When MgO6PbTi2 (Pmm2) is calculated with DFT-PBEsol (remark: doubtful), the hole eff. mass (directional harmonic avg.) is 1.698 m_e.
We ran rMS-RPBEl on Cl2ILi (P63/mmc) and found that its hole eff. mass (directional harmonic avg.) is 1.345 m_e.
We ran DFT-r2SCAN on Al4AsInSb4 (Cm) and found that its hole eff. mass (directional harmonic avg.) is 0.198 m_e.
We ran DFT-PBEsol on Al2As7Ga2In3 (I-4m2) (remark: doubtful: the gap is so narrow that the bands may be inverted) and found that its hole eff. mass (directional harmonic avg.) is 0.064 m_e.
We ran TASK on Cu3O2Tl (P-3m1) and found that its hole eff. mass (directional harmonic avg.) is 1.234 m_e.
When Au2GaInO4 (Pnnm) is calculated with DFT-r2SCAN (remark: doubtful: the gap is so narrow that the bands may be inverted), the hole eff. mass (directional harmonic avg.) is 0.617 m_e.
When BaSr3H4P4 (Imm2) is calculated with DFT-PBEsol, the hole eff. mass (directional harmonic avg.) is 0.598 m_e.
When Ba2CrNbO6 (Fm-3m) is calculated with rev-vdW-DF2 (remark: not the ground state), the hole eff. mass (directional harmonic avg.) is 2.911 m_e and the largest local spin magnetic moment μ_spin is 2.655 μB.
We ran DFT-HSE06 on Pb6SSe3Te2 (C2/m) (remark: doubtful) and found that its hole eff. mass (directional harmonic avg.) is 0.144 m_e.
We ran GLLB-SC on FTeY (P63mc) and found that its hole eff. mass (directional harmonic avg.) is 0.648 m_e.
We ran DFT-r2SCAN on Na2Se4SnZn (I-42m) and found that its hole eff. mass (directional harmonic avg.) is 1.374 m_e and its highest phonon frequency at q = 0 for the cell used in the calculation is 242.3 cm-1.
When AuKSe2Zn (Cmme) is calculated with DFT-r2SCAN, the hole eff. mass (directional harmonic avg.) is 0.378 m_e and the highest phonon frequency at q = 0 for the cell used in the calculation is 226.2 cm-1.
We ran TASK on SnGeSeTe (R3m) and found that its hole eff. mass (directional harmonic avg.) is 0.476 m_e.
When BiLi3Nb2O9 (P-3m1) is calculated with DFT-PBEsol, the hole eff. mass (directional harmonic avg.) is 1.684 m_e.
We ran DFT-r2SCAN on strontium aluminate (SrAl2O4) (Fd-3m) and found that its hole eff. mass (directional harmonic avg.) is 2.028 m_e.
When Ag4TeSe (P4mm) is calculated with DFT-r2SCAN, the hole eff. mass (directional harmonic avg.) is 0.382 m_e.